O diffusion in bulk bcc Mo by PBEsol (remark: the same calculation in r2SCAN missed its lab check; the saddle lies below the minimum in this method, so it's no true barrier) -> migration barrier of the interstitial O -0.07 eV